[dielectric-dependent range-separated hybrid r2SCAN] Na adsorbed on free-standing single-layer 2H-MoS2: most stable charge with Fermi level in mid gap = 1 e, highest stable charge = 1 e, lowest stable charge = 0.00 e
[r2SCAN+rVV10] Ta on W's site in free-standing monolayer 2H-WSe2: most stable charge with Fermi level in mid gap = -1 e